| Crystal | Space group | System | Method | Remark | Energy of cleavage [J m⁻²] |
|---|---|---|---|---|---|
| GaTeCl | Pnnm | two-dimensional (2D) nanosheet, number of layers: 2 | PBE+D3(BJ) | - | 0.27 |
| HfPtS2Se2 | Pm | two-dimensional (2D) nanosheet, 1 layer thick | PBE+D3(BJ) | - | 0.48 |
| MnBi2Se2Te2 | R-3m | two-dimensional (2D) nanosheet, 1 layer thick | CHGNet 0.3.0+D3(BJ) (machine-learned potential) | - | 0.35 |
| β-ZrNCl | - | two-dimensional (2D) nanosheet, number of layers: 2 | PBE+D3(BJ) | - | 0.29 |
| TaHfSe4 | P2/m | two-dimensional (2D) nanosheet, 1 layer thick | PBE+D3(BJ) | - | 0.53 |
| VPt2Se6 | C2/m | two-dimensional (2D) nanosheet, number of layers: 2 | PBE+D3(BJ) | - | 0.53 |
| Hf2ZrS6 | C2/m | two-dimensional (2D) nanosheet, 1 layer thick | PBE+D3(BJ) | - | 0.40 |
| WSSe | Imm2 | two-dimensional (2D) nanosheet, number of layers: 2 | PET-OMAD-S+D3(BJ) (machine-learned potential) | - | 0.95 |
| WSeTe | P6_3mc | two-dimensional (2D) nanosheet, 1 layer thick | PET-OMAD-S+D3(BJ) (machine-learned potential) | - | 1.02 |
| GeSb2Te4 | R3m | two-dimensional (2D) nanosheet, 1 layer thick | r²SCAN+rVV10 | - | 0.32 |
| Fe2AsCl | P4mm | two-dimensional (2D) nanosheet, number of layers: 3 | PBE+D3(BJ) | - | 0.41 |
| ScSb3Se2Te4 | Pm | two-dimensional (2D) nanosheet, 1 layer thick | PBE+D3(BJ) | - | 0.44 |
| BiSb3Se4Te2 | Pm | sheet, 1 layer | PBE+D3(BJ) | - | 0.41 |
| HfSSe | Cm | two-dimensional (2D) nanosheet, 1 layer thick | PBE+D3(BJ) | - | 0.40 |
| BAs | P6_3/mmc | two-dimensional (2D) nanosheet, number of layers: 3 | LDA | - | 0.17 |
| BiSb5Se3Te6 | Cm | two-dimensional (2D) nanosheet, 1 layer thick | PET-OMat-S+D3(BJ) (machine-learned potential) | - | 0.39 |
| SO6I2 | C2/c | sheet, 2 layers | PET-OMat-S+D3(BJ) (machine-learned potential) | - | 0.25 |
| MoSTe | P6_3mc | two-dimensional (2D) nanosheet, 1 layer thick | LDA | - | 0.41 |
| Sb2Te3 | Pnma | sheet, 2 layers | PET-MAD-S 1.6+D3(BJ) (machine-learned potential) | - | 0.39 |
| PbSnI6 | R3 | two-dimensional (2D) nanosheet, 1 layer thick | rev-vdW-DF2 | - | 0.21 |
| MnBiSbTe4 | R3m | two-dimensional (2D) nanosheet, number of layers: 2 | PET-OMat-S+D3(BJ) (machine-learned potential) | - | 0.41 |
| BiSbTe3 | R3m | two-dimensional (2D) nanosheet, number of layers: 3 | SevenNet-l3i5+D3(BJ) (machine-learned potential) | - | 0.45 |
| orthorhombic GeSe | - | two-dimensional (2D) nanosheet, number of layers: 2 | LDA | - | 0.46 |
| TiOBr | Pmmn | two-dimensional (2D) nanosheet, number of layers: 2 | r²SCAN+rVV10 | doubtful | 0.22 |